Computed values

vdW-DF-C09 run on tetragonal barium titanate, uniaxial [001] strain of -3% finished: theoretical energy gap = 1.74 eV; vs lab value: unstrained BaTiO3 (tetragonal, P4mm): band gap = 3.3 eV
LAK run on tetragonal La3Ti2N3O4 (I-4m2, No. 119), -4.5% biaxial strain in (001), no Poisson relaxation finished: theoretical energy gap = 1.71 eV
PBE0@PBE run on monoclinic tin dioxide (C2/c, No. 15) finished: theoretical energy gap = 3.48 eV; vs lab value: SnO2 (tetragonal): band gap = 3.6 eV (bulk value)
DFT-PBEsol run on MnFePtNi (P4mm) finished: theoretical energy gap = 0.00 eV